Simulation summary

| Crystal | System | Theory | Remark | Log10 of the net rate per site in s⁻¹, ignoring competing reactions (150 °C) | Log10 of the net rate per site in s⁻¹, ignoring competing reactions (250 °C) | Log10 of the net rate per site in s⁻¹, ignoring competing reactions (350 °C) |
|---|---|---|---|---|---|---|
| amorphous SiO2 with 4.1 OH/nm² | reaction O-H* + RuCp2 → O-Ru(C5H5)* + CpH (RuCp2 = bis(cyclopentadienyl)ruthenium) at a full inhibitor layer of butylphosphonic acid (bound by BuPO3H2 + OH* → PC4H10O3* + H2O; 3.4 per nm²), less one molecule per cell,, at a gas pressure of 10 Pa, in a 1.45 nm² simulation cell | transition-state theory on ωB97M-V//r2SCAN+rVV10 | not checked against measurements; an unconfirmed saddle; one patch of a glass that a learned potential made; the separated products may be too high; the slab has a lower form; with estimated vibrations | -18.7 | -15.2 | -12.8 |